Computed values

1. Ge(111), with one Cl on each top Ge atom, etch step (*Ge)3GeCl + F(g) → (*Ge)2GeClF + *Ge• (F• breaking the Ge-Ge back bond), 1.25 nm² cell: RPBE//r2SCAN+rVV10 (remark: not checked against measurements) energy of the product state with respect to the non-interacting reactants -1.99 eV
2. beta-Ga2O3 (C2/m), Ca on Ga's site next to F on O's site, charge +1, spin 1/2, on the O site with 3 Ga at a mean 1.91 Å and the Ga site with 6 O at a mean 2.00 Å, about C1 symmetry, nucleus: Ca with 5 O at 2.13 to 2.31 Å and 1 F at 2.24 Å, part of the defect, 2.31 Å from the atom with the most spin: r2SCAN on HSE06 geometries (remark: the isotropic part lacks core polarization) a_iso for calcium-43 2.75 MHz, anisotropic ⁴³Ca hyperfine constant b (A∥ = a + 2b) -0.36 MHz
3. a single Au adatom on Al(111) under 1.5% of biaxial tension: transition-state theory on RPBE with r2SCAN+rVV10's prefactor (remark: not checked against measurements; the prefactor is assumed, and may be tenfold off) per-path rate constant for adatom exchange with a surface atom at 25 °C 20000 s⁻¹, per-path rate constant for adatom exchange with a surface atom at 100 °C 780000 s⁻¹, per-path rate constant for adatom exchange with a surface atom at 250 °C 4.9e+07 s⁻¹, per-path rate constant for adatom exchange with a surface atom at 400 °C 4.9e+08 s⁻¹
4. SiHCl3 adsorbed on Si-terminated MnP-type RhSi(011) (axes b < a < c) precovered with 3.8 CH2CHCH2 per nm², supercell area of 1.58 nm²: rev-vdW-DF2 (remark: the layer has a lower arrangement that the search missed) maximum Cl-Si bond length within the adsorbate 2.05 Å, d_Si–H of the adsorbed species 1.48 Å
5. polar orthorhombic (Pca21) Hf0.5Zr0.5O2 with Ba on 6.25% of the cation sites and W on 6.25% of the cation sites, stress-free, one quasi-random Hf14Zr14Ba2W2O64 cell: r2SCAN meta-GGA (remark: not checked against measurements) mean electronic dielectric constant 4.91
6. a parallel bilayer of MgI2 in AbC BcA stacking, sites lettered from the bottom, anions in capitals: r2SCAN+rVV10 (remark: not checked against measurements) theoretical bandgap energy 4.04 eV
7. AsH3 adsorbed on fluorinated anatase TiO2(101), with 5.2 terminal F and 5.2 bridging F per nm², 0.86 intact molecules per nm²: r2SCAN+rVV10 (remark: not checked against measurements) adsorption energy E_ads (negative = exothermic) -0.22 eV
8. B diffusion along the coincidence interface of Rh(111) with O-terminated α-quartz SiO2(0001), matched at 13:4 surface cells, rotated by 13.9°, SiO2 strained by -1.5% and -1.5%: r2SCAN meta-GGA (remark: this method missed its lab check; an idealized interface; metastable, as the host can rebuild around the defect; a path might leave an antisite behind; some host atoms leave their sites in the lowest form) interstitial B migration energy along [-101] 1.37 eV, interstitial B migration energy along [1-21] 1.37 eV